- Cd2HgS2Se in Cm: HSE06@PBE theoretical E<sub>g</sub> 1.15 eV
- SrCaScRuO<sub>6</sub> in R3: HSE03 theoretical E<sub>g</sub> 1.79 eV
- ScInO<sub>3</sub> (11-20) surface in R3c, 8.1 Å film: r²SCAN theoretical E<sub>g</sub> 2.57 eV
- Sc<sub>2</sub>InN<sub>3</sub> (10-10) surface in P-3m1, 5.6 Å film: HSE06+D3(BJ)-ATM theoretical E<sub>g</sub> 0.97 eV
- Ti<sub>2</sub>SnGeO<sub>8</sub> (001) surface in Immm, 9.8 Å film: r²SCAN theoretical E<sub>g</sub> 1.81 eV
- ZnCdGeSiO<sub>6</sub> in Pc: DFT-LDA theoretical E<sub>g</sub> 2.11 eV
- Na<sub>2</sub>AgIn<sub>3</sub>S<sub>6</sub> (010) surface in C2/m, 17.0 Å film: HSE06@PBE theoretical E<sub>g</sub> 2.16 eV
- C40 NbSi<sub>2</sub> in P6<sub>4</sub>22: r²SCAN theoretical E<sub>g</sub> 0.00 eV [experiment: band gap = 0 eV (a metal, no gap)]